Computed values

At the transition-state theory on HSE06-D3(BJ)//r²SCAN+rVV10 level, the reaction [C2H5O]* + Ru(tmm)(CO)3 → [C2H5O]Ru(tmm)(CO)2* + CO (Ru(tmm)(CO)3 = tricarbonyl(trimethylenemethane)ruthenium) at a full inhibitor layer of ethanol (bound by EtOH + OH* → C2H5O* + H2O; 5.4 per nm²), less one molecule per cell, on amorphous Al2O3 with 7.2 OH/nm² (1.11 nm² cell, gas at 10 Pa) (remark: not checked against measurements; a spectator ligand has slipped on or left its metal; from a constrained structure, not a true saddle; one patch of a glass that a learned potential made; the separated products may be too high; the slab has a lower form; the true top may be higher; with estimated vibrations) shows a log10(net TOF / s⁻¹) at 150 °C, without competing reactions of -21.9, a log10(net TOF / s⁻¹) at 250 °C, without competing reactions of -18.0 and a log10(net TOF / s⁻¹) at 350 °C, without competing reactions of -15.4.
At the scalar-relativistic r²SCAN level, the isolated neutral N–Mn diatomic system (lowest electronic state found) shows a HOMO energy at 0.4 Å of -3.93 eV, a HOMO energy at 0.45 Å of -3.88 eV, a HOMO energy at 0.5 Å of -3.38 eV, a HOMO energy at 0.6 Å of -3.12 eV, a HOMO energy at 0.7 Å of -3.13 eV and a HOMO energy at 0.8 Å of -3.27 eV.
At the optB88-vdW//rev-vdW-DF2 level, the elementary step SiHCl2* + * → SiCl2* + H* on NiSi2(111) with Si termination (remark: not checked against measurements) shows a reaction energy at infinite separation of the adsorbed species of 0.21 eV.
According to r²SCAN ΔSCF on r²SCAN+rVV10 geometries, a surface In atom (bonded to 4 O, and to Cl of the adsorbate; 1.3 Å below the adsorbate-free surface's top heavy atom) beside reacted SiMe3Cl (split into C3H9Si (on O) and Cl (on In)) on amorphous InGaZnO4 with 6.9 OH groups/nm² (coverage 0.86 per nm²) (remark: its lab check passed, but had no case like this; one small patch, and a learned potential made the glass; the surface is metastable, as it has a lower form; other products may be lower) has an E_B(In 3d5/2) − E_B(substrate In 3d5/2) of 0.73 eV, an initial-state component of the In 3d5/2 binding energy shift with respect to the substrate line of 0.53 eV and a relaxation contribution to the In 3d5/2 chemical shift with respect to the substrate peak of 0.20 eV.
According to r²SCAN+rVV10, the reaction Si-H* + Mo(C6H6)2 → Si-Mo(C6H6)(C6H6·H)* on H-terminated Si(100)-(2×1), one H per surface dimer atom (1.18 nm² cell) (remark: this method missed its lab check on barriers; a lower path may exist) has an activation barrier relative to the adsorbed state of 2.17 eV.
At the ωB97M-V//ωB97X-D3(BJ) level, the gas-phase dissociation WCp⁻ → W + Cp⁻ (remark: not checked against measurements; a ground state's spin is unsure) shows a 0 K dissociation energy of 2.39 eV.
At the r²SCAN+rVV10 level, the reaction Zr-O + NH3 → Zr-NH2 + H-O of one molecule with one Zr-O bond in glassy ZrO2 (at one 2.03 Å bond picked for a low transition state, with the attacked Zr bonded to 7 O, and the leaving O to 3 Zr at angles of 106° and 110° to the bond) (remark: this method missed its lab check on reaction energies; a learned potential made the glass; other bonds change too; the search is unsure in glasses with a metal; the attacked bond doesn't fully break) shows a change in Gibbs free energy on reaction at 1 bar per gaseous species and 25 °C of 0.52 eV, a change in Gibbs free energy on reaction at 1 bar per gaseous species and 400 °C of 1.18 eV and a change in Gibbs free energy on reaction at 1 bar per gaseous species and 900 °C of 2.00 eV.
According to harmonic transition-state theory on rev-vdW-DF2, CH2NH* → CH2N* + H* on Mo(110) (remark: this method missed its lab check on barriers) has a log10 k_f(200 °C) in s⁻¹ of 4.0, a log10 k_f(300 °C) in s⁻¹ of 5.7, a log10 k_f(400 °C) in s⁻¹ of 6.8, a log10 of the backward rate constant in site⁻¹ s⁻¹ at 300 °C and unit coverages of -0.5 and a log10 γ at 300 °C, γ = reaction probability per gas-surface collision of 0.0.